{"formula": "Ga_Si near the SiO₂/Al₀.₂₅Ga₀.₇₅N heterointerface on the polar faces", "case": "2.3 Å into the a-SiO₂ layer from interface 1 with the (0001) metal face of Al₀.₂₅Ga₀.₇₅N, bonded to 4 O", "xc": "HISS", "remark": "one site in one model; a metastable level in HSE06; includes a wider rearrangement of the stack; involves a charge at which the stack's own anions bond to each other; not converged with the cell's size; the same calculation in HSE06 missed its lab check", "energy of the +1/0 transition level relative to the valence-band edge of Al₀.₂₅Ga₀.₇₅N [eV]": 0.91}